Computed values

Q: What does r2SCAN with HSE06 band edges give for a C-for-P substitution (C_P) in zinc-blende BP (F-43m) (in the growth that favours it most)?
A: The formation energy with Fermi level at valence band top (charge 0) is 2.37 eV and the formation energy with Fermi level at valence band top (charge -1) is 2.47 eV.

Q: What does r2SCAN give for the Sr2Rh3Ir(01-12) surface (R-3m) (terminated by a half layer of RhIr over Sr)?
A: The outer atoms move out from slab middle (Rh) is -0.23 Å and the outer atoms move out from slab middle (Ir) is -0.40 Å.

Task: estimate the r2SCAN with HSE06 band edges result for antisite Ca on the Mo sublattice (Ca_Mo) in powellite (CaMoO4).
Answer: transition level above valence band (-2/-4) 3.03 eV and transition level below conduction band (-2/-4) 1.85 eV

Q: What does r2SCAN give for the Ba3Ga2ZrO8(01-12) surface (P-3m1) (terminated by O (out of BaO2) over BaO and Ga)?
A: The filled surface states above valence top is 0.58 eV, the empty surface states below conduction bottom is 0.58 eV and the tensile surface stress averaged over directions is 1.4 N/m.

Q: What does r2SCAN with HSE06 band edges give for a N vacancy (V_N) in SrMg3SiN4 (I41/a) (site 16f at 0.05 0.08 0.2, in the growth that favours it most) (remark: further charges may be stable)?
A: The formation energy with Fermi level in mid gap is 1.01 eV.

Q: What does r2SCAN+rVV10 give for PdSO3 (P21/m)?
A: The nearest neighbours (S–O) is 1.51 Å and the nearest neighbours (Pd–O) is 2.02 Å.

Task: estimate the r2SCAN with HSE06 band edges result for S on B's site in AgHg2BS4 (Pmn21) (in the growth that favours it most) (remark: further charges may be stable).
Answer: formation energy with Fermi level in mid gap 2.51 eV

Task: estimate the r2SCAN result for the (100) surface of Cu2(AsO4)Cl (P21/m) (ending in half a plane of Cu over Cl, from the bulk band edges).
Answer: ionization potential 6.53 eV

Q: What does r2SCAN+rVV10 give for the (11-20) surface of La3ZrSb5 (P63/mcm) (ending in Sb over 2 La)?
A: The surface energy is 0.90 J/m2.

Task: estimate the r2SCAN result for the ZrS(101) surface (I41md) (terminated by S over Zr).
Answer: mean surface energy 1.74 J/m² and mean tensile surface stress averaged over directions 1.4 N/m

Q: What does r2SCAN+rVV10 give for CuTa4S8 (P-1)?
A: The nearest neighbours (Cu–S) is 2.18 Å and the nearest neighbours (Ta–S) is 2.44 Å.

Task: estimate the r2SCAN result for the stannite-type Cu2FeSnSe4(110) surface (terminated by Se over 2 Cu, from the bulk band edges).
Answer: electron affinity 5.14 eV

Q: What does r2SCAN+rVV10 with HSE06 band edges give for Al on Zn's site in ZnIn2Se2S2 (P1)?
A: The transition level above valence band (+1/0) is 2.15 eV and the transition level below conduction band (+1/0) is 0.03 eV.

Task: estimate the r2SCAN result for the La2N2Se(31-1) surface (C2/c) (terminated by N over La).
Answer: surface energy 0.63 J/m2

Task: estimate the r2SCAN+rVV10 with HSE06 band edges result for a Se vacancy (V_Se) in Mg3Se2S (Cc) (site 4a at 0.38 0.08 0.13).
Answer: emission width at 300 K (hole capture at charge +1) 0.62 eV

Task: estimate the r2SCAN result for the Na3POS3(110) surface (Cmc21) (terminated by NaS over NaS and PO).
Answer: surface energy 0.29 J/m2

Q: What does HSE06 give for the (110) surface of La3NbO7 (Cmcm) (ending in half a plane of O over O, from the bulk band edges)?
A: The electron affinity is 2.01 eV.

Q: What does r2SCAN with HSE06 band edges give for Pt vacancy in PtP2O6 (Pmna) (in the growth that favours it most) (remark: further charges may be stable)?
A: The formation energy with Fermi level at valence band top (charge -1) is 3.11 eV and the formation energy with Fermi level at valence band top (charge -2) is 5.03 eV.

Task: estimate the r2SCAN+rVV10 result for the Sr3SbP(100) surface (Pnma) (terminated by 2 Sr over Sb).
Answer: surface energy 0.68 J/m2

Q: What does r2SCAN with HSE06 band edges give for a S vacancy (V_S) in Zn3SeS2 (Cc) (site 4a at 0.39 0.25 0.63) (remark: further charges may be stable)?
A: The zero phonon line (electron capture at charge +1) is 1.86 eV, the relaxation energy (electron capture at charge +1) is 1.17 eV, the mean phonon energy (electron capture at charge +1) is 13 meV, the lower bound on the Huang Rhys factor (electron capture at charge +1) is 88.8, the classical barrier to nonradiative capture (electron capture at charge +1) is 0.10 eV and the emission peak if radiative (electron capture at charge +1) is 0.69 eV.

Task: estimate the r2SCAN result for a neutral Al vacancy (Vac_Al) in VAl10 (Fd-3m) (site 16d at 0.5 0.5 0.5, Al-rich).
Answer: unrelaxed formation energy 0.89 eV and change of net moment 0.0 μB

As measured, SiC (phase not stated) has an ionisation energy of 6.5 eV (approximate value).
Task: estimate the r2SCAN result for the 8H-SiC(10-10) surface (terminated by SiC (out of Si3C3) over Si2C2 (out of Si3C3) and Si2C2, from the bulk band edges).
Answer: ionization potential 5.97 eV

Task: estimate the r2SCAN result for the YCuZn(20-1) surface (C2/m) (terminated by Y over Zn).
Answer: surface energy 1.08 J/m2

Q: What does r2SCAN give for the SmCu2Ge2(101) surface (I4/mmm) (terminated by a half layer of Sm over Cu)?
A: The work function is 2.83 eV.

Task: estimate the r2SCAN with HSE06 band edges result for a K-for-Ba substitution (K_Ba) in BaSi(PO4)2 (C2/m) (remark: further charges may be stable).
Answer: zero phonon line (electron capture at charge 0) 6.19 eV, relaxation energy (electron capture at charge 0) 1.29 eV, mean phonon energy (electron capture at charge 0) 87 meV, lower bound on the Huang Rhys factor (electron capture at charge 0) 14.9, classical barrier to nonradiative capture (electron capture at charge 0) 4.62 eV and emission peak if radiative (electron capture at charge 0) 4.89 eV

Q: What does r2SCAN+rVV10 give for the (40-1) surface of monoclinic VTe2 (C2/m) (ending in Te over Te, V, Te and V)?
A: The outer atoms move out from slab middle (Te) is -0.99 Å.

Q: What does HSE06 give for a Ge-for-As substitution (Ge_As) in orpiment (As2S3) (site 4e at 0.38 0.18 0.01)?
A: The transition level above valence band (+1/0) is 1.00 eV, the transition level below conduction band (+1/0) is 1.72 eV, the transition level above valence band (0/-1) is 1.10 eV and the transition level below conduction band (0/-1) is 1.62 eV.

Q: What does r2SCAN give for a neutral Y vacancy (V_Y) in YZnAl (P63/mmc) (Y-rich)?
A: The unrelaxed formation energy is 3.51 eV.

Q: What does r2SCAN with HSE06 band edges give for a Ti-for-Ta substitution (Ti_Ta) in Aurivillius-phase SrBi2Ta2O9 (Cmc21) (remark: further charges may be stable)?
A: The transition level above valence band (+1/-1) is 0.92 eV and the transition level below conduction band (+1/-1) is 2.84 eV.

Q: What does r2SCAN with HSE06 band edges give for a Cl-for-O substitution (Cl_O) in Tm3B5O12 (Pmna) (site 4h at 0 0.24 0.93) (remark: 4f levels left out)?
A: The transition level above valence band (+1/-1) is 5.90 eV and the transition level below conduction band (+1/-1) is 1.27 eV.

Task: estimate the PBE0 result for a vacancy–H defect pair (V_O–H_i) in beta-Ga2O3 (C2/m) (remark: the atom fills the vacancy; at or just beyond a band edge in HSE06).
Answer: transition level above valence band (+1/-1) 4.68 eV and transition level below conduction band (+1/-1) 0.22 eV

Task: estimate the r2SCAN+rVV10 result for KAgHfTe2Se (P21/m).
Answer: nearest neighbours (Hf–Se) 2.72 Å, nearest neighbours (Ag–Te) 2.75 Å and nearest neighbours (K–Se) 3.35 Å